r2SCAN+rVV10 run on Ba2Sc2Bi2P (I4/mmm) finished: cell volume per atom = 31.9 Å³/atom